Calculated properties

Q: What does DFT (LDA) give for the (10-10) surface plane of Pb3SeTe2 [P-3m1] (7.8 Å thick layer)?
A: The ionization potential is 4.9 eV.

Q: What does HSE06@PBE give for the (001) surface plane of Ag2CO3 [P21/m] (9.8 Å thick layer)?
A: The ionization potential is 7.3 eV.

Q: What does PBEsol+D3 give for the (11-20) surface of MgZnO2 [P3m1] (9.9 Å film)?
A: The ionization potential is 5.5 eV.

Task: estimate the DFT-PBEsol result for a (11-20) thin film of Al4C2Si (slab thickness of about 7 Å, surface indexed in the ordered cell).
Answer: ionization potential 4.1 eV

Task: estimate the rev-vdW-DF2 result for a 2D sheet of ordered InTe0.5Se0.5 [R3m] (3-layer-thick film) (remark: doubtful).
Answer: ionization potential 5.1 eV

Q: What does DFT (LDA) give for the (010) surface plane of ordered Sn0.8Ge0.2S0.6Te0.4 [R3m] (6.2 Å thick layer)?
A: The ionization potential is 4.8 eV.

Task: estimate the MS2 result for the (001) surface plane of scheelite-type RbTcO4 (6.5 Å thick layer).
Answer: ionization potential 7.6 eV

Q: What does DFT-PBE give for the (010) surface plane of ordered Sn0.5Ge0.5O2 [Cmmm] (10.0 Å thick layer)?
A: The ionization potential is 7.2 eV.